Simulation summary

At the DFT-r2SCAN level, CuAl2 (Cmcm) shows a density of 4.568 g/cm³, a mean distance to the nearest neighbour of 2.669 Å, a lattice constant a of 3.771 Å, a lattice constant b of 11.65 Å, a lattice constant c of 3.889 Å and a mean distance from the Cu site to its 12 nearest neighbours of 2.716 Å. When CuAl2 (I4/mcm) is measured, the density is 4.35 g/cm³.
According to DFT-r2SCAN, AlB2 (P6/mmm) has a density of 3.182 g/cm³, a mean distance to the nearest neighbour of 1.945 Å, a lattice constant a of 2.993 Å, a lattice constant c of 3.269 Å and a mean distance from Al to its 12 nearest neighbours of 2.379 Å. In the lab, it shows a density of 3.19 g/cm³ (hexagonal, X-ray) and a = 3.005, c = 3.25 Å (hexagonal).
According to DFT-PBEsol, half-Heusler VFeSb ((001) biaxial strain, ε = -1.6%) has a density of 8.263 g/cm³, a mean distance to the nearest neighbour of 2.462 Å, a shortest distance from V to its first shell of neighbours of 2.462 Å, a longest distance from V to its first shell of neighbours of 2.462 Å and a strain normal to the (001) plane of 1.251 %.
According to DFT-PBEsol, KBO2 (C2/m) has a density of 2.664 g/cm³, a mean distance to the nearest neighbour of 1.793 Å, a lattice constant a of 10.50 Å, a lattice constant b of 3.996 Å, a lattice constant c of 5.523 Å and a β of the conventional cell of 118.2 °. Measurements on KBO2 (R-3c) find a density of 2.3 g/cm³ (298 K).
According to DFT-PBEsol, Au₂Al₂SSe₃ (C2) has a density of 6.642 g/cm³, a mean distance to the nearest neighbour of 2.375 Å, a lattice constant a of 11.68 Å and a mean distance from Al to its 4 nearest neighbours of 2.398 Å.
At the DFT-r2SCAN level, the strontium telluride SrTe (F4̄3m) shows a density of 3.453 g/cm³, a mean distance to the nearest neighbour of 3.227 Å, a lattice constant a of 7.453 Å and a shortest distance from Sr to another atom of 3.227 Å. When SrTe (rock-salt, Fm-3m) is measured, the density is 4.83 g/cm³.
According to r2SCAN+D3(BJ), SbAsS2F2 (Pmn21) has a density of 4.708 g/cm³, a mean distance to the nearest neighbour of 2.297 Å, a lattice constant a of 3.641 Å, a lattice constant b of 6.686 Å, a lattice constant c of 8.659 Å and a mean distance from the As site to its 6 nearest neighbours of 2.467 Å.
At the DFT-r2SCAN level, the cesium tin chloride CsSnCl₃ (Pnma) shows a density of 3.654 g/cm³, a mean distance to the nearest neighbour of 2.843 Å, a lattice constant a of 9.110 Å, a lattice constant b of 4.297 Å, a lattice constant c of 16.62 Å and a mean distance from Cl to its nearest neighbour of 2.746 Å. Measurements on CsSnCl3 (monoclinic, P21/c) find a density of 3.45 g/cm³ (single crystal, directly measured density).
According to DFT-PBEsol, AlO (Imm2) has a density of 2.441 g/cm³, a mean distance to the nearest neighbour of 1.811 Å, a lattice constant a of 2.948 Å, a lattice constant b of 8.281 Å, a lattice constant c of 4.789 Å and a mean distance from the Al site to its 3 nearest neighbours of 1.815 Å.
According to DFT-r2SCAN, intermetallic NbWPt₂ (Pmmm) has a density of 17.63 g/cm³, a mean distance to the nearest neighbour of 2.738 Å, a lattice constant a of 2.760 Å, a lattice constant b of 4.115 Å, a lattice constant c of 5.529 Å and a mean distance from the Pt site to its 12 nearest neighbours of 2.812 Å.
According to rVV10, VSnS₃Se (P3m1) has a density of 4.385 g/cm³, a mean distance to the nearest neighbour of 2.528 Å, a lattice constant a of 3.584 Å, a lattice constant c of 11.74 Å and a mean distance from the Sn site to its 6 nearest neighbours of 2.581 Å.
According to DFT-r2SCAN, the hafnium titanium tantalum nitride HfTiTaN₃ (I4mm) has a density of 11.60 g/cm³, a mean distance to the nearest neighbour of 2.138 Å, a lattice constant a of 3.101 Å, a lattice constant c of 13.38 Å and a mean distance from the Ta site to its 6 nearest neighbours of 2.214 Å.
According to DFT-r2SCAN, the niobium molybdenum silicide NbMo₄Si (Amm2) has a density of 9.068 g/cm³, a mean distance to the nearest neighbour of 2.687 Å, a lattice constant a of 3.238 Å, a lattice constant b of 4.333 Å, a lattice constant c of 13.18 Å and a mean distance from Nb to its 14 nearest neighbours of 2.911 Å.
According to DFT-r2SCAN, B₃PSb₂ (P3m1) has a density of 5.337 g/cm³, a mean distance to the nearest neighbour of 2.121 Å, a lattice constant a of 3.542 Å, a lattice constant c of 17.58 Å and a mean distance from the B site to its 4 nearest neighbours of 2.180 Å.
At the DFT-r2SCAN level, BaBi2O4 (C2/m) shows a density of 7.194 g/cm³, a mean distance to the nearest neighbour of 2.225 Å, a lattice constant a of 12.62 Å, a lattice constant b of 3.803 Å, a lattice constant c of 6.434 Å and a β of the conventional cell of 112.2 °.
At the DFT-r2SCAN level, intermetallic Ta₂CrRu (Fm3̄m) shows a density of 14.08 g/cm³, a mean distance to the nearest neighbour of 2.702 Å, a lattice constant a of 6.240 Å and a mean distance from the Cr site to its 8 nearest neighbours of 2.702 Å.